Task: estimate the r²SCAN+rVV10 result for a freestanding HfO2 membrane with (010) faces and 6 cation layers, derived from the monoclinic P21/c polymorph (26 Å² surface cell, 2 H2O added to each of the top and bottom faces) (remark: not checked against measurements).
Answer: avg. cation Bader charge, cation layer no. 1 from surface, avg. of both faces 2.67 e, avg. cation Bader charge, cation layer no. 2 from surface, avg. of both faces 2.65 e and avg. cation Bader charge, cation layer no. 3 from surface, avg. of both faces 2.65 e

Task: estimate the r²SCAN+rVV10 result for a free-standing (010) film of 6 cation layers cut from monoclinic (P21/c) Hf0.5Zr0.5O2 (Hf and Zr in alternate planes, with 1 HF taken up on each face per 27 Å² cell) (remark: not checked against measurements).
Answer: avg. cation Bader charge, cation layer no. 1 from surface, avg. of both faces 2.67 e, avg. cation Bader charge, cation layer no. 2 from surface, avg. of both faces 2.66 e and avg. cation Bader charge, cation layer no. 3 from surface, avg. of both faces 2.66 e

Task: estimate the r²SCAN+rVV10 result for a freestanding ZrO2 membrane with (100) faces and 6 cation layers, derived from the monoclinic P21/c polymorph (each face with 2 extra O in peroxide form per 28 Å² surface cell) (remark: not checked against measurements).
Answer: avg. cation Bader charge, cation layer no. 1 from surface, avg. of both faces 2.60 e, avg. cation Bader charge, cation layer no. 2 from surface, avg. of both faces 2.67 e and avg. cation Bader charge, cation layer no. 3 from surface, avg. of both faces 2.67 e

Q: What does r²SCAN+rVV10 give for a freestanding rutile-type TiO2 (P42/mnm) nanosheet with (110) faces and a thickness of 4 cation layers (pristine surfaces, ε_biaxial = -2%) (remark: not checked against measurements)?
A: The avg. cation Bader charge, cation layer no. 1 from surface, avg. of both faces is 2.30 e and the avg. cation Bader charge, cation layer no. 2 from surface, avg. of both faces is 2.33 e.